Simulation summary

crystal, symmetry, case, method, remark, result
(010) Zr2Ta2MoC5 surface, No. 44, 9.0 Å film, r²SCAN, -, specific surface energy 1.50 J m-2
(110) SrAsH surface, No. 11, 9.5 Å film, r2SCAN+D3(BJ)+SOC, -, EA 2.50 eV
HfTi2Al4, No. 139, -, PET-OMAD-S (machine-learned potential), without LO-TO splitting, highest phonon wavenumber at q = 0 (without LO–TO splitting) 401 cm⁻¹
Y3ScGe8, No. 21, -, HSE06, -, formation energy per atom -0.50 eV atom⁻¹
Au2CuZn4, R-3m, "neutral Cu vacancy, 28-atom cell, from the pure elements", r2SCAN+SOC, -, formation energy 0.26 eV
(11-20) HfTa2NbC4 surface, No. 160, 6.3 Å film, r²SCAN, -, vacuum work function 3.93 eV
Rh4CoAl5, P4/mmm, -, GGA-PBEsol, -, formation energy per atom -0.99 eV atom⁻¹
(100) YScGa surface, No. 129, 8.5 Å film, HSEsol, -, calculated band gap 0.00 eV
NbCo4Cu, F-43m, -, LDA, -, electronic density of states near the Fermi level (within about 0.4 eV) 1.367 states/eV per atom; spin polarisation near the Fermi level -40.86 %; highest spin moment of any atom 0.692 μB
(100) SrIr2As2 surface, No. 139, 8.1 Å film, r2SCAN+SOC, -, electronic density of states near the Fermi level (within about 0.2 eV) 0.322 states/eV per atom
TaV2Fe3, No. 123, "neutral vacant vanadium site, 24-atom cell, from the pure elements", GGA-PBEsol, "doubtful: the cells may be in different spin or electronic states, so their differences needn't come from the stated change", formation energy 2.87 eV
Ti6Sn2Pt, No. 189, -, PET-OMat-S (machine-learned potential), -, B0 118 GPa